## In2BiSbO4 (P2/m)
r²SCAN results
excess enthalpy over a mechanical mixture of R-3m InBiO2 and R-3m InSbO2: -4.372 meV per atom